Computed values

HSE06 hybrid DFT run on SrZnSi in #194, Cᵢ⁰, 24 atoms/cell (remark: doubtful: the average over energy may be far from the value at the Fermi level itself, and can even change the other way) finished: density of states within about 0.4 eV of the Fermi energy = 0.210 states/eV per atom
HSE06 hybrid DFT run on TiNb, (110) film, about 10 Å thick, with Ga for the outermost Nb finished: E_vac − E_F = 4.15 eV
r2SCAN meta-GGA run on SrCa₂YPd in #123 finished: a-axis length = 5.780 Å, unit-cell parameter c = 5.490 Å
DFT (PBEsol) run on ZnSe (zinc selenide) in #160, (112̄0) surface plane, 10.0 Å thick film finished: calculated band gap = 1.90 eV [experimental value: bulk ZnSe (cubic (Td)): band gap = 2.82 eV (single crystal, direct)]